First-principles data

Crystal & Case & Theory & Highest harmonic wavenumber [cm-1] \\
\hline
aqueous [Al(C3H2O4)2(H2O)2]⁻ & octahedral, singlet, ligand bound by 4 carboxyl O; ligand, in any protonation state: malonate & B3LYP-D4/C-PCM with no outer waters & 3814 \\